Calculated properties

Crystal & Symmetry & Method & Formation enthalpy [eV atom⁻¹] \\
\hline
cubic InMgPdSc & F$\bar{4}$3m, cubic & DFT (r2SCAN) & -0.58 \\